r2SCAN meta-GGA predicts that Fe7Ni5 (space group Cmmm) has a maximum magnetic moment on an individual atom of 3.02 μ_B, a saturation magnetisation μ_0M_s of 2.03 T, an abs(P(E_F)) of 60 % and a magnetic energy difference ΔE = E_other − E_FM (lowest-energy other order) of 45 meV per magnetic atom.

r2SCAN meta-GGA predicts that Lu3P2Se (space group P-3m1) has an ω_ln of 16.8 meV and an electron–phonon coupling constant times mean square phonon energy in r2SCAN of 86 meV².

r2SCAN+rVV10 gives the (021) face of CrO₄Zn (space group Cmcm, orthorhombic) (no spin) a specific surface energy of 0.74 J/m^2.

r2SCAN, from the optical spectrum gives FeMo₄Ta₅ (space group R-3m, rhombohedral) (wavelength: 633, thickness: 10) an intraband plasma frequency of 4.91 eV.